Simulation summary

Compound	System	Method	Remark	Peak cross-section of the O K-edge absorption (1st of 4 peaks) [Mb]	Peak cross-section of the O K-edge absorption (2nd of 4 peaks) [Mb]	Peak cross-section of the O K-edge absorption (3rd of 4 peaks) [Mb]	Peak cross-section of the O K-edge absorption (4th of 4 peaks) [Mb]
amorphous InGaZnO4 of low density (4.75 g/cm³)	O atom (neighbours Ga at 1.82 Å (which has 3 O), Ga at 1.89 Å (4 O), In at 2.22 Å (5 O); 2.98 Å from the defect) at an O vacancy (charge +2; the missing O was bonded to 1 Ga and 2 Zn; nearest metals Ga at 2.5 Å, Zn at 2.8 Å, Zn at 2.9 Å, In at 3.0 Å and Ga at 3.7 Å), 1 eV broadening, energy scale calibrated to ZnO's measured peak	r2SCAN with a full core hole	not checked against measurements; a learned potential made the glass	1.22	0.80	0.74	0.45
amorphous phase of In-Ga-Zn-O with 2:1:2 cation stoichiometry	O atom (neighbours Ga at 1.80 Å (which has 4 O), In at 2.11 Å (5 O), In at 2.17 Å (5 O); 1.6 Å from the defect) at an O vacancy (charge +2; the missing O was bonded to 2 In, 1 Ga and 1 Zn; nearest metals Zn at 2.0 Å, Ga at 2.4 Å, In at 2.4 Å, In at 2.4 Å and Zn at 3.2 Å), broadening of 1 eV, energy axis shifted so the ZnO peak matches experiment	r2SCAN with half a core hole	not checked against measurements; a learned potential made the glass; includes a lasting rearrangement of the glass	1.08	1.09	0.59	0.63